Computed values

InAlSe2 (indium aluminum selenide) (P-1, No. 2) by DFT (PBEsol) => unit-cell parameter a 6.144 Å, b-axis length 6.294 Å, cell length c 6.854 Å, ρ_calc 4.811 g cm⁻³, mean nearest-neighbour distance 2.564 Å, average distance d_avg from Al to the 4 nearest atoms 2.412 Å
Ni3InSnSe2 (nickel indium tin selenide) (R-3m, No. 166) by DFT (r2SCAN) => unit-cell parameter a 5.442 Å, cell length c 13.99 Å